Simulation summary

hexagonal NiSr7Ge (P-6m2, No. 187) was studied in GGA-PBEsol, where its net magnetization equals 0.0 μB/atom.

SrCu (P63/mmc) was studied in r2SCAN meta-GGA, where its net magnetization equals 0.0 μB/atom.